Computed values

When monoclinic LiBa4Ta3N8 (P2_1/c, monoclinic) is calculated with a learned potential, on a structure that the potential relaxed and DFT didn't, the V_MLIP (MLIP-relaxed geometry, not DFT-relaxed) is 17.77 Å^3/atom, the MLIP formation energy (MLIP-relaxed structure, no DFT relaxation) is -1.128 eV per atom and the energy relative to competing phases from a machine-learning potential, on a geometry optimized with the potential but not with DFT is 64 meV/atom.